Simulation summary

## Σ39 (752)[-111] symmetric tilt grain boundary in bcc Mo
r2SCAN meta-GGA results
remark: not checked against measurements
work of separation, W_sep: 4.35 J m⁻²

## the (11-26)[1-100] symmetric tilt grain boundary in hcp Ru
RPBE results
remark: not checked against measurements
work of separation, W_sep: 4.08 J m⁻²

## Σ29 (520)[001] symmetric tilt grain boundary in CsCl-type RhAl
DFT (PBEsol) results
remark: not checked against measurements
work of separation, W_sep: 3.49 J m⁻²

## Σ = 99 (771) symmetric [1-10] tilt boundary in fcc Rh
DFT (PBEsol) results
remark: not checked against measurements; a lower structure may exist; may depend on the cell's size
work of separation, W_sep: 4.55 J m⁻²

## CSL Σ3 asymmetric tilt grain boundary (55-4)/(-1-18), common axis [1-10], in fcc aluminum
RPBE results
remark: not checked against measurements
work of separation, W_sep: 1.32 J m⁻²

## Σ7 (21-30)[0001] symmetric tilt grain boundary in hcp Os
DFT (PBEsol) results
remark: not checked against measurements
work of separation, W_sep: 6.48 J m⁻²

## Σ51(551)[1-10] symmetric tilt GB in fcc Ir
r2SCAN meta-GGA results
remark: not checked against measurements; the cut leaves faces that lie above the crystal's plain ones
work of separation, W_sep: 5.26 J m⁻²

## Σ67 (337)[1-10] symmetric tilt grain boundary in rock-salt TiN
r2SCAN meta-GGA results
remark: not checked against measurements
work of separation, W_sep: 2.86 J m⁻²

## fcc Cu(111) junction with an H areal density of 3 × 10¹⁸ m⁻² between the two Cu leads, from bottom to top, no twist between close-packed directions, aligned leads
RPBE results
remark: the same calculation in r2SCAN missed its lab check; an idealized interface
work of separation for the easiest cleavage plane: 1.95 J m⁻²

## Σ57 (445)[1-10] symmetric tilt grain boundary in CsCl-type RuAl
RPBE results
remark: not checked against measurements
work of separation, W_sep: 3.53 J m⁻²

## Σ51 (551)[1-10] symmetric tilt grain boundary in fluorite CoSi2
DFT (PBEsol) results
remark: not checked against measurements; may include another fault beside the boundary; a lower structure may exist; may depend on the cell's size
work of separation, W_sep: 3.00 J m⁻²

## Σ9 (221)[1-10] symmetric tilt grain boundary in bcc Fe
RPBE results
remark: not checked against measurements
work of separation, W_sep: 3.12 J m⁻²